Simulation summary

gaseous SnMe3(OSiH3) (name: trimethyl(siloxo)tin) was studied in ωB97M-V//ωB97X-D3(BJ) (remark: not checked against measurements; the ion is at best metastable; a dipole-bound anion wouldn't show in this basis), where its AEA equals -0.07 eV.

Within B2GP-PLYP-D3(BJ)//ωB97X-D3(BJ), gaseous InMe3(NHMe2) (name: (dimethylamine)trimethylindium) (remark: not checked against measurements; the ion is at best metastable; a dipole-bound anion wouldn't show in this basis) is found to have an electron affinity (adiabatic, anion in loosely held pieces) of -0.40 eV.